Computed values

Formula & Symmetry & Functional & N_5p(E$_{F}$) of Sb in states/(eV·Sb atom) \\
\hline
Au$_{4}$GaBi$_{2}$Sb & P2/m & r2SCAN & 0.61 \\